Computed values

| Crystal | Space group | System | Theory | Remark | Result |
|---|---|---|---|---|---|
| wurtzite GaN | P63mc | Co on Ga's site, charge -1, 3 unpaired electrons | DFT (PBEsol) | - | on-site force constant of Co (softest direction) 11.3 eV/Å²; on-site force constant of Co (intermediate direction) 11.3 eV/Å²; on-site force constant of Co (stiffest direction) 11.4 eV/Å² |
| Si2H6 adsorbed on the clean C54 TiSi2(001) surface | - | coverage 0.64 per nm², intact | RPBE | may include a relaxation of the slab itself; partly dissociated, with a bond stretched by over 18%; the thin slab distorts; the surface is metastable, as it has a lower form; at best metastable, as a reacted form is lower in r2SCAN+rVV10 | shortest bond from adsorbate Si to surface Ti 2.62 Å |
| a-InGaZnO (In:Ga:Zn = 1:1:2) | - | O atom (bonded to 2 In and 1 Ga; 3.75 Å from the defect) at an O vacancy holding one H (charge -1; as H on metal; the missing O was bonded to 2 In and 2 Zn; nearest metals In at 1.7 Å, Zn at 1.9 Å, Zn at 2.0 Å, Zn at 2.6 Å and Zn at 3.3 Å) | r2SCAN meta-GGA | not checked against measurements; a learned potential made the glass; it may ionize in a larger cell; metals trap two of the electrons, and in HSE06 such forms are almost never as stable as charge +1; includes a lasting rearrangement of the glass; without the cell's charged background, about 0.2 eV higher per unit of positive charge; with the core hole its sign may differ | initial-state O 1s binding-energy shift (relative to its element's mean in the defect-free film) -0.31 eV; initial-state O 1s binding-energy shift (relative to the same atom without the defect) -0.05 eV |
| bare W(110) slab | - | imidazole adsorbed, 1.13 nm² cell | transition-state theory on r²SCAN+rVV10 | - | Arrhenius activation energy of molecular desorption (250 °C) 2.84 eV; log10 of the prefactor of molecular desorption in s⁻¹ (250 °C) 19.1; log10 of the rate constant of molecular desorption in s⁻¹ (150 °C) -14.8; log10 of the rate constant of molecular desorption in s⁻¹ (250 °C) -8.3; log10 of the rate constant of molecular desorption in s⁻¹ (350 °C) -3.9; log10 of the rate constant of molecular desorption in s⁻¹ (450 °C) -0.8 |
| neutral aqueous hydrolysis of GeH3–SiH3 (a cluster mimicking SiGe) at the Ge–Si bond | - | 3 further explicit waters, in pure water, an alternative to the lowest path found, direct path with no adduct | LC-ωPBE-D3(BJ)/SMD//B3LYP-D4 | this method missed its lab check; ωB97M-V's barriers for Ge and SiGe are far above those from measured etch rates | Gibbs energy barrier at 25 °C (largest rise from the reactants or any minimum reached first) 204.6 kJ/mol |
| nickel disilicide (NiSi2) | Fm-3m | (110) top surface, current in that plane and perpendicular to [1-10], single crystal with fully diffuse surfaces | r²SCAN + a Boltzmann size-effect model | not checked against measurements; its bulk resistivity comes from a calculation that missed its lab check | square-wire resistivity at 295 K (5 nm wide) 29.8 μΩ cm; square-wire resistivity at 295 K (10 nm wide) 21.4 μΩ cm; square-wire resistivity at 295 K (20 nm wide) 16.6 μΩ cm |
| wurtzite GaN with Er on 50% of the cation sites | - | stress-free, one quasi-random Ga24Er24N48 cell, single domain | r2SCAN meta-GGA | the same calculation in r2SCAN+rVV10 missed its lab check; uncertain, as one strain is very soft | piezoelectric constant d33 32.7 pm/V; piezoelectric constant d31 -13.5 pm/V; piezoelectric constant d15 -2.9 pm/V |
| gaseous BH2(CO) | - | name: carbonyldihydridoboron | binary-encounter-Bethe (BEB) theory on Hartree-Fock orbitals with an ωB97M-V threshold | not checked against measurements | total electron-impact ionization cross section at 70 eV 5.11 Å²; total electron-impact ionization cross section at 100 eV 5.08 Å²; total electron-impact ionization cross section at 200 eV 4.16 Å²; total electron-impact ionization cross section at 500 eV 2.51 Å²; total electron-impact ionization cross section at 1000 eV 1.54 Å² |
| aqueous reaction between the OH⁻ anion and Ge(OH)3-H that breaks the Ge–H bond | - | 3 further explicit waters, etchant at 1 mol/L, associative path | ωB97M-V/SMD//B3LYP-D4 | this method missed its lab check | Gibbs energy of the product complex relative to the separated reactants (25 °C) -14.6 kJ/mol |
| reaction Ti(N(CH3)2)2(NH2)* → Ti(N(CH3)2)(NH2)* + N(CH3)2* on N/Ti-terminated TiN(100) | - | - | rev-vdW-DF2 | this method puts whole depositions too far uphill | reaction energy (each species adsorbed separately) 0.84 eV |
| the reaction hfac* → CF3C(O)CC(CF3)O* + H* on Ir(211) | - | hfac: hexafluoroacetylacetonate | optB88-vdW//rev-vdW-DF2 | the same calculation in rev-vdW-DF2 missed its lab check | activation barrier from the adsorbed reactant 0.80 eV |
| indium gallium zinc oxide (ZnInGaO4) | R3m | substitutional Mg impurity at the In site (Mg_In), ordered model, charge +1, no free-carrier scattering, averaged over directions | PBEsol (partly with r²SCAN force constants) + T-matrix and Boltzmann transport | the same calculation in r2SCAN missed its lab check on dopants that give free carriers; the defect's scattering is probably a little low; the real, disordered material conducts heat much less well | threshold defect concentration (lowering the lattice thermal conductivity at 300 K by 10%) 2.5e+19 cm⁻³; threshold defect concentration (lowering the lattice thermal conductivity at 300 K by 50%) 4.4e+20 cm⁻³ |
| HfSiO4 on Si(001) | - | Si atom (bonded to 1 O at 1.62 Å and 3 Si at 2.38 to 2.45 Å; 0.4 Å into the Si from the interface) in a stack | HSE06 ΔSCF | atoms' shifts narrowly missed their lab check; one small model of the interface; the frozen core made Si's shifts 12% too large in test molecules | core-level Si 2p binding-energy shift (relative to the mean line inside the Si) 0.83 eV |
| gas-phase reaction HfCl3(NHtBu) → HfCl3 + NHtBu | - | - | a collision-limit estimate on ωB97M(2)//PBE0-D3(BJ) | not checked against measurements | log10 of an upper bound on the high-pressure rate constant in s⁻¹ (200 °C) -29.0; log10 of an upper bound on the high-pressure rate constant in s⁻¹ (300 °C) -20.5; log10 of an upper bound on the high-pressure rate constant in s⁻¹ (400 °C) -14.5 |
| otherwise H-passivated (110) surface of Si | - | band of the Si-H stretch of SiH bonded to three Si (4 modes per cell) at the reacting site after the step SiHCl3(g) → SiCl3* + H* (at two bonded surface atoms (bare Si and bare Si)), 1.3 nm² cell | rev-vdW-DF2 | the product may have lower forms | harmonic wavenumber (intensity-weighted mean) 2098 cm-1 |
| Br–H bond cleavage in adsorbed HBr, leaving Br* and H*, on tetragonal WSi2(112) with Si termination | - | - | RPBE//rev-vdW-DF2 | - | activation barrier from the adsorbed reactant 0.04 eV; energy of the transition state relative to the gas-phase reactant 0.06 eV |
| structurally rearranged OH-functionalized amorphous SiO2 surface following OH-to-F ligand exchange at 0.7 nm⁻² | - | 1.45 nm² cell | r²SCAN+rVV10 | one patch of a glass that a learned potential made | mean Bader charge (added F bonded to 1 Si) -0.86 e; mean F-Si bond length (added F bonded to 1 Si) 1.568 Å |
| rutile TiO2 with 2 Al for Ti and 1 O vacancy in 16 formula units | - | lowest arrangement found, (101) film at 0% biaxial strain, space group Fmm2, the ideal rutile cell's axes, single domain at 0 K and fixed strain | DFT-LDA | the same calculation in r2SCAN+rVV10 missed its lab check; functionals give different space groups; for one orientation of the dopants; the cell is polar, so this may be a frozen ferroelectric's response; undoped rutile TiO2 comes out much too soft | mean static permittivity 198; static permittivity normal to the film 329; static permittivity along a 81.1; static permittivity along b 81.3; static permittivity along c 432 |
| gaseous TiEtCl2⁻ | - | triplet, rearranged, anion of: dichloro(ethyl)titanium | ωB97M-V//ωB97X-D3(BJ) | the singlet is spin-contaminated, so the true gap is probably about twice this | electronic energy of the singlet relative to the triplet 0.23 eV |
| surface dissociation step SiH3Cl* + * → SiH3* + Cl* on Ni/Si-terminated NiSi(111) | - | - | harmonic transition-state theory on RPBE//rev-vdW-DF2 | a lower path, on which other bonds change too, may exist; the reactant is unbound in this method, so this means little | log10 of the forward rate constant in s⁻¹ (200 °C) 5.5; log10 of the forward rate constant in s⁻¹ (300 °C) 6.6; log10 of the forward rate constant in s⁻¹ (400 °C) 7.4 |
| bare Cu(111) slab | - | tetrakis(tert-butoxo)hafnium adsorbed on a full inhibitor layer of acetic acid (bound by AcOH → C2H3O2* + ½ H2; 6.7 per nm²), 1.48 nm² cell | rev-vdW-DF2//r²SCAN+rVV10 | not checked against measurements | molecular adsorption energy (negative if bound) -0.58 eV |
| gas-phase dissociation AsH(OMe)⁻ → AsH⁻ + OCH3 | - | - | ωB97M-V//ωB97X-D3(BJ) | not checked against measurements | dissociation energy at 0 K 2.73 eV |
| oxygen vacancy (V_O) in amorphous indium zinc oxide with In:Zn = 1:2 | - | mean over O sites bonded to 4 In | r2SCAN meta-GGA | a learned potential made the glass; not checked against measurements | energy relative to the average O site (charge +2) 0.12 eV |
| the gas-phase dissociative electron attachment e⁻ + PbF2 → PbF⁻ + F | - | - | CCSD(T)//ωB97X-D3(BJ) | not checked against measurements | thermochemical threshold energy at 0 K 3.50 eV |